{"formula": "ilmenite NiTiO3", "case": "Sr_Ti defect, 1 in 8", "xc": "r2SCAN", "remark": "not the ground state", "total spin moment per cell [Bohr magnetons]": 14, "largest local magnetic moment (spin contribution) [Bohr magnetons]": 1.623}
{"formula": "ZnC4H4O4", "sg": "C2", "case": "N substituting for C (3-fold site), 1 in 16", "xc": "LDA", "total spin moment per cell [Bohr magnetons]": 1, "largest local magnetic moment (spin contribution) [Bohr magnetons]": 0.369}
{"formula": "LiAlSi2O6", "sg": "C222", "case": "Ge substituting for Al, 1 in 4", "xc": "LAK", "total spin moment per cell [Bohr magnetons]": 1, "largest local magnetic moment (spin contribution) [Bohr magnetons]": 0.291}
{"formula": "Te4O9", "sg": "R-3", "case": "As_Te defect (6-fold site), 1 in 8", "xc": "CAM-B3LYP", "remark": "doubtful", "total spin moment per cell [Bohr magnetons]": 0.250, "largest local magnetic moment (spin contribution) [Bohr magnetons]": 0.021}
{"formula": "ordered Mg0.5Cd0.5S0.5Se0.5", "sg": "P3m1", "case": "Sb_S defect (next to 3 Cd and 1 Mg), 1 in 8", "xc": "r2SCAN+D4", "remark": "doubtful: the moment doesn't fit the electron count, so bands are partly filled on this k-mesh", "total spin moment per cell [Bohr magnetons]": 0.778, "largest local magnetic moment (spin contribution) [Bohr magnetons]": 0.262}
{"formula": "epsilon-InSe", "case": "Ti_In defect (site 2 of 2), 1 in 16", "xc": "PBEsol+SOC", "total spin moment per cell [Bohr magnetons]": 0.961, "largest local magnetic moment (spin contribution) [Bohr magnetons]": 0.747, "maximum on-site orbital magnetic moment (absolute value) [Bohr magnetons]": 0.026}
{"formula": "AlSb", "sg": "F-43m", "case": "Cu_Al defect, 1 in 27", "xc": "HLE16", "remark": "doubtful", "total spin moment per cell [Bohr magnetons]": 1.976, "largest local magnetic moment (spin contribution) [Bohr magnetons]": 0.159}
{"formula": "scrutinyite-type tin(IV) oxide", "case": "Re substituting for Sn, 1 in 8", "xc": "mBEEF", "total spin moment per cell [Bohr magnetons]": 3}